bare β-Si3N4 (0001) surface, C atom (bonded to 3 H and C; 1.9 Å above the adsorbate-free surface's top heavy atom) of intact adsorbed Si(OEt)4, surface concentration Γ = 0.67 nm⁻² / HSE06 ΔSCF on r2SCAN+rVV10 geometries (remark: its lab check passed, but had no case like this; the surface is metastable, as it has a lower form; partly dissociated, with a bond stretched by over 18%) / C 1s binding energy (referenced to the vacuum level of the adsorbate-free surface, calibrated to one measured line): 291.04 eV
cubic AlSb [F-43m], Fe_Al, charge-neutral, N↑ − N↓ = 5 / PBEsol (remark: its small supercell probably lowers the symmetry) / Fe self-force constant along the softest principal axis: 7.4 eV/Å² / on-site IFC of Fe (intermediate axis): 7.7 eV/Å² / on-site spring constant k_max of iron in the direction of greatest stiffness: 7.8 eV/Å²
amorphous gallium-zinc oxide (5:1 Ga:Zn), O atom (neighbours Ga at 1.82 Å (which has 4 O), Ga at 1.84 Å (4 O), Zn at 2.00 Å (3 O)), quenched sample no. 6, free of defects, convolved with a 1 eV broadening function, energies calibrated on the observed peak of ZnO / LAK with a full core hole on r2SCAN geometries (remark: not checked against measurements; a learned potential made the glass) / O K-edge absorption cross section at the 1st of 3 peaks: 1.33 Mb / O K-edge XAS peak cross-section (peak 2 of 3): 0.99 Mb / O K-edge XANES peak cross-section (peak 3 of 3): 0.48 Mb
surface reaction SiHCl3* → SiCl3* + H* on NiSi (111), Ni/Si-terminated, carrying 1.9 Cp per nm² beforehand, periodic surface cell of 1.54 square nanometres / r2SCAN+rVV10//rev-vdW-DF2 (remark: the same calculation in rev-vdW-DF2 missed its lab check on clean surfaces' barriers; the saddle is mainly another motion than the bond's breaking; the clean surface's cell may differ in width) / coverage-induced shift of the transition-state energy from its clean-surface value, both relative to the gas phase: -0.12 eV
wurtzite GaN [P63mc], Mn on Ga's site next to interstitial F, charge +1, spin 1, about Cs symmetry, nucleus: Ga with 4 N at 1.93 to 2.01 Å, 3.24 Å from the atom with the most spin, mean of 2 alike / DD-PBE0 on HSE06 geometries (remark: may be spin-contaminated; the isotropic part lacks core polarization) / isotropic hyperfine parameter a(⁶⁹Ga): 27.6 MHz / ⁶⁹Ga anisotropic hyperfine parameter b (A∥ = a + 2b): 1.92 MHz
ferroelectric o-phase (Pca21) HfO2 (001) layer between two grounded W (110) contacts, 8 cation planes thick, bcc W strained to fit the film, abrupt single-domain model, polarization counted from cubic fluorite, with 1/2 O removed and 1/2 N added for each outermost cation at its top interface / LDA on r2SCAN+rVV10 geometries (remark: not checked against measurements; such voltages were far off in lab checks, mostly with the wrong sign) / built-in voltage Vbi (top minus bottom electron barrier, D = 0): -0.38 V
non-crystalline In–Ga–Zn oxide with [In]:[Ga]:[Zn] = 1:4:1, H atom (neighbours Ga at 1.56 Å (which has 3 O); nearest O at 2.57 and 2.72 Å) at an O vacancy holding two H (charge +2; as one H on metal and a hydroxyl; the missing O was bonded to 3 Ga; nearest metals Ga at 1.5 Å, Zn at 2.9 Å, Ga at 3.0 Å, Ga at 3.0 Å and Ga at 3.0 Å) / HSE06 on r2SCAN geometries (remark: such values missed their lab check, which had only other elements; a learned potential made the glass; includes a lasting rearrangement of the glass) / electric quadrupole coupling constant C_Q of the ²H nucleus: 0.076 MHz / EFG asymmetry parameter η: 0.04
hydroxylated wurtzite ZnO(0001) with 5.6 bridging OH/nm², reaction O-H* + SiH(NMe2)3 → O-SiH(NMe2)2* + HNMe2 (first ligand exchange), 1.08 nm² simulation cell / rev-vdW-DF2//r2SCAN+rVV10 (remark: r2SCAN+rVV10 missed its lab check on barriers; a higher saddle may lie on the way; a more strongly bound state lies off this path; the path ends above the lowest product, and the step's own rise may be far lower; the polar slab has an unscreened field) / energetic span δE, max(Ej − Ei) with state j after state i, desorption included: 0.88 eV
amorphous indium-zinc oxide (2:1 In:Zn), O atom (bonded to 1 In and 3 Zn; 3.43 Å from the defect) at an O vacancy holding one H (charge +1; as H on metal; the missing O was bonded to 3 In and 1 Zn; nearest metals In at 2.1 Å, Zn at 2.4 Å, In at 2.6 Å, In at 2.7 Å and In at 3.0 Å) / r2SCAN (remark: such values missed their lab check; a learned potential made the glass; includes a lasting rearrangement of the glass) / C_Q (e²qQ/h) of ¹⁷O: 1.94 MHz / EFG asymmetry parameter η: 0.62
B3 AlAs, interstitial gold diffusion, path: the lowest for long-range travel, charge +1 / r2SCAN (remark: a rival form or path lies close; not checked against measurements) / migration barrier at a hydrostatic volumetric strain of -1.5%: 0.209 eV / migration barrier at a hydrostatic volumetric strain of +1.5%: 0.257 eV / activation energy for migration in the most favorable orientation, (001) biaxial strain of -2%: 0.174 eV / activation energy for migration in the most favorable orientation, (001) biaxial strain of +2%: 0.224 eV / lowest migration barrier over all orientations with uniaxial stress along [110] giving -1% strain: 0.225 eV / lowest migration barrier over all orientations with uniaxial stress along [110] giving +1% strain: 0.241 eV
H in place of one Co atom 1.9 Å below the Co/Si-terminated CoSi2(110) surface, H sits at the side of the vacancy, whose formation is included / r2SCAN+rVV10 on rescaled rev-vdW-DF2 geometries (remark: the same calculation in rev-vdW-DF2 missed its lab check on pure metals) / substitutional energy of H in place of Co (H from ½ H2 gas, Co to FM bulk Co): 2.29 eV / impurity segregation energy, E(this site) − E(same site type 3.8 Å deep): -0.10 eV
Si2N2O [Cmc21], C on N's site next to P on Si's site, charge +1, spin 1/2, about C1 symmetry, nucleus: C with 1 P at 1.73 Å and 2 Si at 1.83 to 1.84 Å, part of the defect and with the most spin / DD-PBE0 on HSE06 geometries / isotropic ¹³C hyperfine coupling constant: 70.5 MHz / dipolar ¹³C hyperfine coupling constant T (A∥ = a_iso + 2T): 68.9 MHz / N↑ − N↓ in the atom's Voronoi cell: 0.796 electrons
Al7BN8 [Cm], Sr on B's site, an ordered alloy / r2SCAN with HSE06 band edges + a polaron self-interaction correction (remark: the host's gap may be too narrow; this method missed its lab check) / (0/-) charge transition level above the VBM: 1.08 eV / (0/-) charge transition level below the CBM: 4.00 eV
wurtzite AlN [P63mc], Ni_Al, charge -1, spin 1, about Cs symmetry, nucleus: N with 3 Al at 1.85 Å and 1 Ni at 2.03 Å, 2.03 Å from the atom with the most spin / r2SCAN on HSE06 geometries / e²Qq/h (¹⁴N): 0.82 MHz / N↑ − N↓ in the atom's Voronoi cell: 0.085 electrons
non-crystalline In–Ga–Zn oxide with [In]:[Ga]:[Zn] = 1:3:2, Zn atom (bonded to 5 O; 3.74 Å from the defect) at an O vacancy (charge 0; the missing O was bonded to 2 Ga and 2 Zn; nearest metals Zn at 1.5 Å, Ga at 1.5 Å, Zn at 2.3 Å, Ga at 2.3 Å and Ga at 3.5 Å) / r2SCAN (remark: such values missed their lab check; a learned potential made the glass) / ⁶⁷Zn quadrupolar coupling constant C_Q: 7.0 MHz / EFG asymmetry parameter η: 0.72
α-cristobalite SiO2(101) surface with 2.4 OSi(CH3)3 and 2.4 OH groups per nm², surface Si atom (bonded to O and 2 C, and to C of the adsorbate; 1.4 Å below the adsorbate-free surface's top heavy atom) beside reacted CH2 (turned into C2H5 (with CH3 from the slab, on Si)), surface concentration Γ = 0.61 nm⁻² / r2SCAN ΔSCF on r2SCAN+rVV10 geometries (remark: its lab check passed, but had no case like this; one of several forms of this termination; other products may be lower) / Si 2p3/2 binding energy (referenced to the vacuum level of the adsorbate-free surface, calibrated to one measured line): 105.57 eV / Si 2p3/2 core-level shift with respect to the substrate line: -2.27 eV / Si 2p3/2 initial-state shift vs. the substrate line: -1.90 eV / final-state contribution to the Si 2p3/2 core-level shift relative to the substrate peak: -0.37 eV
a free-standing (101) film of 3 cation layers cut from tetragonal (P42/nmc) Hf0.5Zr0.5O2, indexed on a 3.6 × 3.6 × 5.2 Å cell, Hf and Zr in alternate planes, in-plane lattice relaxed, with areas as cut, bare / r2SCAN+rVV10 (remark: not checked against measurements) / average bond length of 3-fold coordinated O at the surface with the higher vacuum level: 2.15 Å / avg. O Bader charge (bound to 3 cations, higher-E_vac face): -1.33 e / average bond length of 4-fold coordinated O at the surface with the higher vacuum level: 2.19 Å / avg. O Bader charge (bound to 4 cations, higher-E_vac face): -1.34 e
the reaction RuHF4* + H* → RuF4* + H2* on Al/Ru-terminated RuAl(110) / r2SCAN+rVV10//rev-vdW-DF2 (remark: this method puts whole depositions too far uphill; the energy of spin polarization is rev-vdW-DF2's; the slab's lower magnetic state isn't used) / ΔrE for separately adsorbed species: -0.10 eV
SiO2 on biaxially strained Si0.75Ge0.25(001) (in-plane lattice constant of Si), Si dangling bond (backed by two Si and one Ge, a model of the Pb1 centre) with B in place of the Si near the interface, d_int = 1.0 Å (in Si0.75Ge0.25, from interface #1) / HISS (remark: one site in one model; shallow levels aren't counted) / thermodynamically stable charge state for all Fermi levels in the Si0.75Ge0.25 gap: 0.00 e
clean rhodium (111) surface, ordered monolayer of the amine C18H39N (R-NH2 → RNH2*, R = octadecyl), 1-molecule cell, 5.36 molecules/nm² / BEEF-vdW on rev-vdW-DF2 geometries (remark: this kind of calculation missed its lab check; such changes were mostly too negative) / change in work function after coating (Δφ): -3.30 eV
bare Au(111) surface, surface Au atom (bonded to 2 H and 9 Au; 0.2 Å above the adsorbate-free surface's top heavy atom) beside the adsorbed product of the step H2 → H* + H* (H2 dissociates at a bond to H), surface concentration Γ = 0.86 nm⁻² / RPBE ΔSCF on r2SCAN+rVV10 geometries (remark: the real surface's full reconstruction is left out; the product may have lower forms) / Au 4f7/2 BE (vs. EF, one-point calibration to experiment): 84.00 eV / Au 4f7/2 core-level shift with respect to the substrate line: 0.06 eV
am-Ga2O3, Ga atom (neighbours O at 1.82, 1.85, 1.96 and 1.97 Å; nearest metal Ga at 3.14 Å; 3.32 Å from the defect) at an O vacancy (charge +2; the missing O was bonded to 3 Ga; nearest metals Ga at 1.6 Å, Ga at 2.5 Å, Ga at 2.7 Å, Ga at 3.2 Å and Ga at 3.3 Å) / r2SCAN (remark: such values missed their lab check; a learned potential made the glass) / ⁷¹Ga NMR quadrupolar coupling parameter C_Q: -21.9 MHz / EFG asymmetry parameter η: 0.82
monoclinic HfO2, Ti_Hf–N_i center, total magnetization (μB): 0 for q = +1, 1 for q = 0, metastable minimum for q = +1 / r2SCAN (remark: one charge is never the lowest (negative U); the host also self-traps holes; such barriers missed their lab check, and real ones can be far lower) / classical hole capture barrier at charge 0 from the configuration coordinate diagram: 0.00 eV / nonradiative hole capture barrier in the Marcus approximation, charge state 0 before capture: 0.00 eV
aqueous-phase reaction between HCl and AlCl2(PH2)(H2O) forming PH3 and AlCl3(H2O), in pure water, 1 M undissociated molecules, continuum solvation only / ωB97M-V/C-PCM//B3LYP-D4 (remark: checked against only a few measurements) / ΔG_rxn at 25 °C: -114.7 kJ/mol